{"compound": "Ga3AlPAs3(11-20) surface", "space_group": "R3m", "system": "d_slab = 4.0 Å", "method": "DFT (PBEsol)", "surface energy [J/m2]": 0.61}
{"compound": "CoNiCu(110) surface", "space_group": "I4mm", "system": "d_slab = 7.1 Å", "method": "EAM (force field)", "surface energy [J/m2]": 1.81}
{"compound": "B2NP", "space_group": "R3m", "system": "(11-20) surface, 4.4 Å film", "method": "DFT (PBE)", "surface energy [J/m2]": 0.88}
{"compound": "rock-salt lead telluride(110) surface", "space_group": "Fm-3m", "system": "d_slab = 11.5 Å", "method": "DFT (PBE)", "remark": "doubtful: it includes the strain energy of another functional's geometry", "surface energy [J/m2]": 0.33}
{"compound": "RuCu2(001) surface", "space_group": "I4/mmm", "system": "d_slab = 11.6 Å", "method": "PET-MAD-S 1.6 (machine-learned potential)", "surface energy [J/m2]": 1.86}
{"compound": "TlAlSSe(11-20) surface", "space_group": "R3m", "system": "d_slab = 3.7 Å", "method": "PET-OMAD-S (machine-learned potential)", "surface energy [J/m2]": 0.14}
{"compound": "HfTi", "space_group": "C2", "system": "(100) surface, 6.6 Å film", "method": "DFT (PBEsol)", "surface energy [J/m2]": 2.25}
{"compound": "L12 NaPb3(111) surface", "system": "d_slab = 8.4 Å", "method": "PET-OMAD-S (machine-learned potential)", "surface energy [J/m2]": 0.36}
{"compound": "LiCrSSe(11-20) surface", "space_group": "R3m", "system": "d_slab = 7.2 Å", "method": "PET-OMat-S (machine-learned potential)", "surface energy [J/m2]": 0.72}
{"compound": "cubic boron arsenide(110) surface", "system": "d_slab = 20.4 Å", "method": "DFT (PBE)", "surface energy [J/m2]": 1.46}
{"compound": "Fe3Co2(010) surface", "space_group": "Fmmm", "system": "d_slab = 7.9 Å", "method": "DFT (PBEsol)", "remark": "doubtful", "surface energy [J/m2]": 1.70}
{"compound": "zinc-blende boron phosphide(110) surface", "system": "d_slab = 7.9 Å", "method": "LDA (VWN)", "remark": "doubtful: it includes the strain energy of another functional's geometry", "surface energy [J/m2]": 2.41}
{"compound": "BaFe2P2(101) surface", "space_group": "I4/mmm", "system": "d_slab = 14.5 Å", "method": "revPBE", "remark": "doubtful: it includes the strain energy of another functional's geometry", "surface energy [J/m2]": 1.27}
{"compound": "Si2SnGe", "space_group": "P4/mmm", "system": "(110) surface, 5.4 Å film", "method": "PET-OMAD-S (machine-learned potential)", "surface energy [J/m2]": 0.39}
{"compound": "Ga2NAs", "space_group": "P3m1", "system": "(11-20) surface, 5.4 Å film", "method": "PBE+D3(BJ)", "remark": "doubtful: it includes the strain energy of another functional's geometry", "surface energy [J/m2]": 0.57}
{"compound": "In2AsSb(11-20) surface", "space_group": "P3m1", "system": "d_slab = 4.4 Å", "method": "PET-OMat-S+D3(BJ) (machine-learned potential)", "surface energy [J/m2]": 0.48}
{"compound": "NiHg2CdPb2(11-20) surface", "space_group": "R-3m", "system": "d_slab = 4.6 Å", "method": "DFT (PBEsol)", "surface energy [J/m2]": 0.56}
{"compound": "potassium tetrafluoroaluminate(100) surface", "space_group": "I-4m2", "system": "d_slab = 7.3 Å", "method": "SevenNet-0 (machine-learned potential)", "surface energy [J/m2]": 0.19}
{"compound": "Ti2N2O(010) surface", "space_group": "Cc", "system": "d_slab = 5.1 Å", "method": "MACE-MPA-0 (machine-learned potential)", "surface energy [J/m2]": 1.33}
{"compound": "Sr2TiSnO6(100) surface", "space_group": "I4/m", "system": "d_slab = 8.4 Å", "method": "DFT (PBEsol)", "surface energy [J/m2]": 1.14}
{"compound": "KCaCO3F(11-20) surface", "space_group": "P-6m2", "system": "d_slab = 7.7 Å", "method": "PET-OMAD-S+D3(BJ) (machine-learned potential)", "surface energy [J/m2]": 0.68}
{"compound": "PdNi2", "space_group": "P-3m1", "system": "(11-20) surface, 3.9 Å film", "method": "EAM (force field)", "surface energy [J/m2]": 1.86}
{"compound": "titanium monoselenide(001) surface", "space_group": "Pnma", "system": "d_slab = 6.2 Å", "method": "DFT (PBEsol)", "surface energy [J/m2]": 1.02}
{"compound": "B19 TiPd", "space_group": "Pmma", "system": "(110) surface, 9.6 Å film", "method": "DFT (PBE)", "surface energy [J/m2]": 1.77}
{"compound": "YAlInN3(11-20) surface", "space_group": "P3m1", "system": "d_slab = 6.5 Å", "method": "DFT (r2SCAN)", "surface energy [J/m2]": 1.61}
{"compound": "FeB-type hafnium monosilicide(100) surface", "system": "d_slab = 13.6 Å", "method": "DFT (r2SCAN)", "surface energy [J/m2]": 2.62}
{"compound": "Sn2GeSeTe2(11-20) surface", "space_group": "P3m1", "system": "d_slab = 6.4 Å", "method": "MACE-MPA-0 (machine-learned potential)", "surface energy [J/m2]": 0.33}
{"compound": "alpha-Ti", "space_group": "P63/mmc", "system": "(0001) surface, 4.6 Å film", "method": "EAM (force field)", "surface energy [J/m2]": 1.29, "experimental value": "Ti (P63/mmc): mean surface energy 1.7 J/m²"}
{"compound": "CdHg4Se5(100) surface", "space_group": "I-4m2", "system": "d_slab = 6.6 Å", "method": "r2SCAN+D3(BJ)", "remark": "doubtful: it includes the strain energy of another functional's geometry", "surface energy [J/m2]": 0.35}
{"compound": "Si3C2Ge(100) surface", "space_group": "I-4m2", "system": "d_slab = 8.1 Å", "method": "MACE-MPA-0 (machine-learned potential)", "surface energy [J/m2]": 1.50}
{"compound": "TaMoN2(10-10) surface", "space_group": "P-3m1", "system": "d_slab = 9.9 Å", "method": "DFT (PBEsol)", "surface energy [J/m2]": 2.31}
{"compound": "hcp silver(0001) surface", "system": "d_slab = 18.8 Å", "method": "RPBE", "remark": "doubtful: it includes the strain energy of another functional's geometry", "surface energy [J/m2]": 0.55, "experimental value": "Ag (Fm-3m): mean surface energy 1.14 J/m²"}